compound & symmetry & theory & 400–700 nm absorption cross section per volume of a sphere in water in the small-particle limit [μm²/μm³] & 700–1350 nm absorption cross section per volume of a sphere in water in the small-particle limit [μm²/μm³] \\
\hline
NiRh3As2 & Ibam & r²SCAN & 12 & 4.1 \\
hexagonal FeNi & P6$_3$/mmc & r²SCAN & 14 & 4.6 \\